HSE predicts that vanadium (V, which isn't a vacancy) on Zn's site in Zn4SeS3 (space group P-43m) (an ordered alloy) has a d$_{min}$(V–S), q = +1 of 2.32 Å, a V dopant offset from the lattice site at q = +1 of 0.03 Å, a d$_{min}$(V–S), q = 0 of 2.40 Å and a V dopant offset from the lattice site at q = 0 of 0.17 Å.